{"formula": "monoclinic hafnium(IV) oxide", "case": "Ti substituting for Hf neighboring a N interstitial defect, net spin 0 μB at charge +3 and 1 μB at charge +2, in a metastable form at charge +2", "xc": "DD-r²SCAN", "remark": "it has rearranged away from the named sites; such barriers missed their lab check, and real ones can be far lower", "classical capture barrier from the configuration-coordinate curves (electron capture at charge +3) [eV]": 0.92, "Marcus capture barrier (electron capture at charge +3) [eV]": 0.86}
{"formula": "polar orthorhombic (Pca21) ZrO2 with Zn on 6.25% of the cation sites and W on 6.25% of the cation sites", "case": "stress-free, one quasi-random Zr28Zn2W2O64 cell, uniform polarization reversal through the tetragonal structure", "xc": "HSE06 on r²SCAN+rVV10 geometries", "computed band gap (at the transition state) [eV]": 4.2}
{"formula": "adsorbate-free Ta (110) facet", "case": "Al atom (in AlCl2; bonded to 2 Cl, and to 3 Ta of the surface) of the adsorbed product of the step AlCl3 → AlCl2* + Cl*, coverage 0.81 per nm²", "xc": "r²SCAN+rVV10", "remark": "the product may have lower forms", "shortest bond length Al-Cl [Å]": 2.10, "longest bond length Al-Cl [Å]": 2.34, "shortest bond length Al-Ta (to the surface) [Å]": 2.70, "longest bond length Al-Ta (to the surface) [Å]": 3.05, "height above the adsorbate-free surface's top heavy atom [Å]": 2.3}
{"formula": "Rh(111)/Pca2_1-Hf0.5Zr0.5O2(111)/Rh(111) junction in short circuit", "case": "6 cation planes thick, ordered alloy, fcc Rh strained to fit the film, abrupt single-domain model, polarization counted from cubic fluorite, with 1 O removed for each outermost cation at its top interface, polarized toward the top interface", "xc": "LDA on r²SCAN+rVV10 geometries", "remark": "not checked against measurements", "out-of-plane electric field in the film (negative if it opposes the polarization) [MV/cm]": -3.3}
{"formula": "non-crystalline In–Ga–Zn oxide with [In]:[Ga]:[Zn] = 2:3:1", "case": "O atom (bonded to 2 In and 2 Ga; 3.11 Å from the defect) at an O vacancy (charge +2; the missing O was bonded to 2 In and 2 Zn; nearest metals In at 1.8 Å, Zn at 2.0 Å, Zn at 2.3 Å, In at 3.0 Å and Ga at 3.3 Å)", "xc": "HSE06 on r²SCAN geometries", "remark": "such values missed their lab check; a learned potential made the glass", "quadrupole coupling C_Q of ¹⁷O [MHz]": 2.67}
{"formula": "the aqueous oxidation of the Si-Ge bond of SiH(GeH3)(OH)-GeH3 (a cluster model of SiGe) by H2O2 with HCl", "case": "3 further explicit waters, etchant at 1 mol/L, its parts already together, multistep oxidation", "xc": "r²SCAN-D4/SMD//B3LYP-D4", "remark": "this method missed its lab check; the change with temperature is unreliable; ωB97M-V's barriers for Ge and SiGe are far above those from measured etch rates", "log10 of the Eyring rate per bond in s⁻¹ (80 °C, 1 mol/L of preassociated etchant)": 3.4}
{"formula": "Hf_Si near the HfO2/Si(001) interface", "case": "1.3 Å into the Si from interface 2, the lower (001) face of Si against HfO2, at a site bonded to 4 Si", "xc": "hybrid DFT (HSE06)", "remark": "one site in one model; includes a wider rearrangement of the stack; includes rebonding", "mass-weighted displacement ΔQ between the charge states (0/-2) [amu^½ Å]": 13.1}
{"formula": "non-crystalline In–Ga–Zn oxide with [In]:[Ga]:[Zn] = 3:1:1", "case": "O atom (bonded to 4 In; 3.98 Å from the defect) at an O vacancy (charge 0; the missing O was bonded to 2 In and 2 Zn; nearest metals Zn at 1.6 Å, Zn at 1.8 Å, In at 1.8 Å, In at 2.5 Å and Zn at 3.7 Å)", "xc": "DFT (r2SCAN)", "remark": "not checked against measurements; a learned potential made the glass; with the core hole its sign may differ", "initial-state O 1s binding-energy shift (relative to its element's mean in the defect-free film) [eV]": 0.01, "initial-state O 1s binding-energy shift (relative to the same atom without the defect) [eV]": -0.16}
{"formula": "initially adsorbate-free Al(100) slab with F added at an areal density of 0.8 nm⁻²", "case": "recoil ejection of Al from the surface, kick along the outward normal to the Al atom, which has 8 Al-Al and 1 Al-F bonds to the surface and lies 1.16 Å below the highest atom, 1.27 nm² cell at 0 K, one trajectory after a recoil of 4.996 eV", "xc": "r²SCAN molecular dynamics", "force pulling the Al back (at 9 fs) [eV/Å]": 2.34, "force pulling the Al back (at 19.08 fs) [eV/Å]": 1.01, "force pulling the Al back (at 29.83 fs) [eV/Å]": 0.77, "force pulling the Al back (at 41.45 fs) [eV/Å]": 0.83, "force pulling the Al back (at 51.93 fs) [eV/Å]": 0.95, "force pulling the Al back (at 65.77 fs) [eV/Å]": 0.97}
{"formula": "non-crystalline In-Zn oxide of metal composition In:Zn = 2:1", "case": "O atom (bonded to 2 In and 2 Zn; 3.12 Å from the defect) at an O vacancy with one H 3.7 Å away (charge -1; as H on metal; the missing O was bonded to 1 In and 2 Zn; the metals nearest to the vacant site are Zn at 1.7 Å, In at 1.8 Å, Zn at 1.8 Å, Zn at 3.0 Å and In at 3.4 Å)", "xc": "DFT (r2SCAN)", "remark": "such values missed their lab check; a learned potential made the glass; it may ionize in a larger cell; metals trap two of the electrons, and in HSE06 such forms are almost never as stable as charge +1", "quadrupole coupling C_Q of ¹⁷O [MHz]": -1.74, "field-gradient asymmetry η": 0.83}
{"formula": "Si-Si bond-breaking attack of HF2⁻(aq) on the Si(SiH3)F2-SiH3 cluster model of silicon", "case": "1 further explicit water, etchant at 1 mol/L, associative path", "xc": "PBE0-D3(BJ)/SMD//B3LYP-D4", "remark": "this method missed its lab check; in ωB97M-V/SMD it lies below a neighboring minimum, so is no barrier from that side; with so few waters the separated reactants lie too high, so the etchant seems too reactive", "Gibbs energy of the third transition state relative to the separated reactants (Si-F forms and 2 H transfers, 25 °C) [kJ/mol]": 57.9}
{"formula": "HBr attack on a MoO2(OH)-OMoO2OH cluster representing MoO3 with Mo–O bond rupture in aqueous medium", "case": "3 further explicit waters, etchant at 1 mol/L, its parts already together, a path on which the metal first binds the new group", "xc": "LC-ωPBE-D3(BJ)/SMD//B3LYP-D4", "remark": "this method missed its lab check; includes the metal's uptake of water; the metal may hold too few waters; forms with a further bridge, which can be much lower, were left out", "Gibbs energy of the reactant complex relative to the separated reactants (25 °C) [kJ/mol]": -8.3, "Gibbs energy of the intermediate relative to the separated reactants (with the bond whole and a new group other than water on the metal, 25 °C) [kJ/mol]": -4.5, "Gibbs energy of the product complex relative to the separated reactants (25 °C) [kJ/mol]": 26.1}